We ran PET-OMAD-S (machine-learned potential) on Hf3ZrO8 (hafnium zirconium oxide) [Pmmm, no. 47] and found that its mean atomic volume is 10.6 Å³ per atom.
When KLaTi2O6 [P4/mmm] (-0.8% biaxial strain in the (001) plane) is calculated with r²SCAN, the computed lowest direct bandgap is 2.498 eV.
When intermetallic Ag3Zn [Pm-3m, no. 221] is calculated with PET-OMat-S (machine-learned potential), the mean atomic volume is 17.0 Å³ per atom.
We ran PBE+D3+SOC on Mg2CdZnS4 (magnesium cadmium zinc sulfide) [Pm, no. 6] and found that its CBM effective mass is 0.22 m0.
When Ga5AlN6 (gallium aluminum nitride) [P31m, no. 157] (+3% (0001) biaxial strain) is calculated with PBEsol, the out-of-plane strain normal to (0001) is -1.448 %.
When MgHgS2 [R3m] is calculated with r²SCAN, the computed lowest direct bandgap is 1.148 eV.
We ran PBEsol on CoNiSi4 (cobalt nickel silicide) [C2/m, no. 12] (strained +2.25% in shear between [010] and [001]) and found that its average distance from each atom to its closest neighbor is 2.289 Å, its minimum distance from Co to its nearest neighbors is 2.279 Å and its longest Co bond length in the first coordination shell is 2.317 Å.
We ran rSCAN on wurtzite MgTe (+0.75% (0001) biaxial strain) and found that its CBM effective mass is 0.19 m0.
We ran HSE03 on PbGe3O8 [Cmmm, no. 65] and found that its computed lowest direct bandgap is 1.426 eV.
We ran PBEsol on Heusler MgNi2In [Fm-3m, no. 225] and found that its lowest zone-centre optic mode frequency (negative when imaginary) is 138.7 cm^-1.
When cubic perovskite KMgH3 (+0.75% (001) biaxial strain) is calculated with PBE+D3, the lowest zone-centre optic mode frequency (negative when imaginary) is 177.5 cm^-1.
When Pb4SeTe3 [R3m, no. 160] is calculated with TPSS, the m_h* (harmonic average over directions) is 0.458 m0.
When HfWTi2O8 (hafnium tungsten titanium oxide) [Pmm2, no. 25] is calculated with PBEsol, the longest Ti bond length in the first coordination shell is 2.028 Å.
We ran PBE+D3(BJ) on WMoS2Te2 [P-6m2, no. 187] (uniaxial strain ε = -0.5% along [0001]) and found that its mean atomic volume is 20.3 Å³ per atom.
When TlGaTe2 (thallium gallium telluride) [I4/mcm, no. 140] (uniaxial strain ε = -4.5% along [001]) is calculated with PBE, the strain-induced change in total energy is 11.00 meV/atom and the uniaxial stress σ (positive in tension) is -2.416 GPa.
When intermetallic RuCo [P3m1, no. 156] (-2% (0001) biaxial strain) is calculated with r²SCAN (remark: doubtful), the strain-induced change in total energy is 18.18 meV/atom and the mean biaxial stress (tension positive) is -12.10 GPa.
We ran PBEsol on InAlN2 (indium aluminum nitride) [P3m1, no. 156] (+0.8% (0001) biaxial strain) and found that its a is 3.334 Å, its cell parameter along the c axis is 5.423 Å, its density ρ is 5.402 g cm⁻³, its average distance from each atom to its closest neighbor is 1.959 Å, its minimum distance from In to its nearest neighbors is 2.100 Å and its longest In bond length in the first coordination shell is 2.180 Å.
When hexagonal FeGe [P6/mmm, no. 191] (spin-paired calculation) is calculated with LDA (remark: doubtful), the electronic DOS in a window of about ±0.4 eV centered on the Fermi energy is 1.485 states/eV per atom.
We ran LDA on rock-salt SiC [Fm-3m, no. 225] and found that its electronic DOS in a window of about ±0.2 eV centered on the Fermi energy is 0.154 states/eV per atom and its Fermi velocity averaged over the Fermi surface is 5.001 10⁵ m/s.
When CdHg2Zn2S5 [Imm2] (+1.5% biaxial strain in the (010) plane, other dimensions held) is calculated with r²SCAN, the computed electronic band gap is 0.94 eV.
We ran MACE-MPA-0+D3(BJ) (machine-learned potential) on Al4Te2SeS [P3m1, no. 156] and found that its B_0 is 28 GPa.
We ran PBE on intermetallic CoAg [P4/nmm, no. 129] and found that its B_0 is 118 GPa.
When Mg3CTe [Pm-3m] (+1.6% biaxial strain in the (001) plane) is calculated with PBEsol (remark: without LO-TO splitting), the ω_max(Γ) is 551 cm^-1.
We ran rigid-ion Morse (force field) on CaZnO2 (calcium zinc oxide) [P3m1, no. 156] (-4.5% (11-20) biaxial strain, out-of-plane dimension fixed) and found that its strain-induced change in total energy is 46.70 meV/atom and its mean biaxial stress (tension positive) is -12.18 GPa.